| Compound | Case | Method | Remark | Core-level O 1s binding energy (from the vacuum level of the adsorbate-free surface, calibrated to one measured line) [eV] | Core-level O 1s binding-energy shift (relative to the substrate's own line) [eV] |
|---|---|---|---|---|---|
| silanol-terminated SiO₂ (α-cristobalite, (101) face) with 4.9 single ≡Si–OH sites per nm² | surface O atom (bonded to H and Si, and to Hf of the adsorbate; level with the adsorbate-free surface's top heavy atom) beside the adsorbed product of the step O-HfCl3* + Me2NNH2 → O-HfCl2(NHNMe2)* + HCl (earlier: HfCl4 binds at O-H and loses Cl as HCl), adsorbate coverage of 0.61 per nm² | HSE06 ΔSCF on r2SCAN+rVV10 geometries | its lab check passed, but had no case like this; the product may have lower forms | 539.20 | 1.25 |
| fluorinated monoclinic HfO2(-111), with 18.3 F per nm² | O atom (bonded to O, and to Hf of the surface) of intact adsorbed O3, coverage 0.76 per nm² | HSE06 ΔSCF on r2SCAN+rVV10 geometries | its lab check passed, but had no case like this; the surface is metastable, as it has a lower form; less sure, as electrons probably drifted into a level that the hole pulls down | 540.84 | 2.89 |